Computed values

amorphous InGaZnO4 (cooled at 3 K/ps), O vacancy (charge +1; the missing O was bonded to 2 Ga and 1 Zn; nearest metals Ga at 1.6 Å, Zn at 1.7 Å, Ga at 2.1 Å, Zn at 3.6 Å and Zn at 3.6 Å) by HSE06 hybrid DFT (remark: not checked against measurements; a learned potential made the glass) => relative energy referenced to the average of the two adjacent charge states (if positive, not stable at any Fermi level) 1.19 eV